{"compound": "YRu2Zn20", "space_group": "Fd-3m, #227", "method": "r2SCAN", "D(E_F) [per eV per atom]": 0.30}
{"compound": "CaNiCu", "space_group": "Cm, #8", "method": "r2SCAN", "stiffness matrix element C46 [GPa]": 2.1}
{"compound": "C7H14ClNO6", "space_group": "P-1, #2", "method": "r²SCAN+rVV10", "V/N [A^3/atom]": 9.0}
{"compound": "Sr2CaPbSe4", "space_group": "P2/m", "method": "r²SCAN with spin–orbit coupling", "valence-band spin splitting [meV]": 0.00, "coefficient α of the SOC-induced valence-band spin splitting [eV Å]": 0.00, "conduction-band spin splitting [meV]": 0.00, "conduction-band spin-splitting coefficient α [eV Å]": 0.00}